Computed values

1. a-InGaZnO (In:Ga:Zn = 2:1:3), O atom (neighbours Zn at 1.97 Å (which has 4 O), In at 2.10 Å (5 O), In at 2.13 Å (6 O), Zn at 2.19 Å (5 O)), melt-quench model no. 6, without defects, 1 eV smearing, energy calibration from the experimental ZnO peak position: r2SCAN with half a core hole (remark: such values missed their lab check; a learned potential made the glass) onset energy of the oxygen K-edge NEXAFS spectrum at the 0.25 Mb level 531.93 eV, O K-edge absorption centroid position in the 528–548 eV window 538.42 eV, O K-edge XANES peak energy (peak 1 of 3) 534.8 eV, position of the 2nd of 3 oxygen K-edge absorption peaks 537.1 eV, oxygen K-edge NEXAFS peak position (3rd peak out of 3) 544.8 eV